First-principles data

rhombohedral ordered BiAl0.5Ga0.5O3 (R3) was studied in PBE+D3(BJ), where its enthalpy of formation equals -1.90 eV/atom.